First-principles data

With HSE06 on r2SCAN geometries, we obtain for a Zn atom (bonded to 4 O and 1 H; to 5 O without the defect; 2.15 Å from the defect) at an O vacancy holding one H (charge -1; as H on metal; the missing O was bonded to 1 In and 3 Zn; nearest metals Zn at 2.0 Å, Zn at 2.2 Å, In at 2.2 Å, Zn at 2.4 Å and Zn at 3.2 Å) in amorphous In-Ga-Zn oxide (In:Ga:Zn = 2:1:3) (remark: such values missed their lab check; a learned potential made the glass; it may ionize in a larger cell; metals trap two of the electrons, and in HSE06 such forms are almost never as stable as charge +1) a ⁶⁷Zn NMR quadrupolar coupling parameter C_Q of -25.9 MHz.